When monoclinic FeCrO4(OH) (space group C2/c) is calculated with r2SCAN+U, the formation energy is -1.54 eV atom⁻¹.
When tetragonal Ca6GaSiN2 (space group P4/mmm) is calculated with r²SCAN, the formation energy is -0.76 eV atom⁻¹.
When orthorhombic Sr2FeCrO5 (space group Ima2) is calculated with r2SCAN+U, the formation energy is -2.58 eV atom⁻¹.
In experiments on Al4C3 (R-3m), the bulk modulus is 233 GPa. When rhombohedral Al4C3 is calculated with GGA-PBE, the bulk modulus B_0 is 159 GPa.
When cubic Ti3Sb is calculated with GGA-PBEsol, the formation energy is -0.43 eV atom⁻¹.
We ran r2SCAN+U on Sr3Co3O8 (space group P-3) and found that its formation energy is -1.97 eV atom⁻¹.
When orthorhombic KFeIrF7 (space group Imma) is calculated with r²SCAN, the volumetric mass density is 4.63 g/cm³, the decomposition energy (negative if stable) is 63 meV/atom and the E_coh is 4.16 eV atom⁻¹.
We ran r2SCAN+U on monoclinic Ag3Fe(AsO4)2 (space group C2/m) and found that its average volume per atom is 12.8 Å³/atom.
We ran GGA-PBE on orthorhombic KCuHfSe3 (space group Cmcm) and found that its volumetric mass density is 5.80 g/cm³, its decomposition energy (negative if stable) is -97 meV/atom and its E_coh is 4.22 eV atom⁻¹.
We ran DD-RSH-CAM on monoclinic Li4SiO4 (space group Cm) and found that its theoretical lowest direct band-to-band transition energy minus band gap in DD-RSH-CAM is 0.57 eV.
When tetragonal CuZn2AlTe4 (space group I-4) is calculated with r²SCAN, the average volume per atom is 28.0 Å³/atom.
We ran DD-r2SCANH with spin-orbit coupling on Li2AuF5 (space group P21/c) and found that its theoretical electronic band gap is 6.83 eV.
We ran optB86b-vdW on tetragonal BaBi2Sb (space group P4/mmm) and found that its formation energy is -0.53 eV atom⁻¹.
When cubic MnCo4Cd (space group F-43m) is calculated with r²SCAN, the volumetric mass density is 8.61 g/cm³, the E_coh is 3.80 eV atom⁻¹ and the DOS at the Fermi level is 0.70 per eV per atom.
When monoclinic Na7Co2O8 (space group Pm) is calculated with r²SCAN, the volumetric mass density is 2.97 g/cm³, the decomposition energy (negative if stable) is 81 meV/atom, the E_coh is 3.72 eV atom⁻¹ and the DOS at the Fermi level is 0.38 per eV per atom.
When cubic Li3CrS2 (space group F-43m) is calculated with r²SCAN, the formation energy is -1.13 eV atom⁻¹.